Calculated properties

| Formula | System | Theory | Remark | Effective U parameter (correlation energy) [eV] |
|---|---|---|---|---|
| amorphous gallium zinc oxide (Ga:Zn = 2:1 in atomic ratio) with interstitial oxygen | at a site where it rests at charge 0 as a peroxide ion, with O bonded to Ga at 1.89 Å, Ga at 2.00 Å, Zn at 2.45 Å, and O bonded to Zn at 1.97 Å, Ga at 2.07 Å | DD-PBE0 | a learned potential made the glass; not checked against measurements, and a related check on crystals missed; a single hole may be bound too weakly; one site in one model | -1.09 |